Calculated properties

r2SCAN linear response run on Co1 F4 K1 (space group No. 63) finished: spin-wave velocity (linear response) = 29.9 km s⁻¹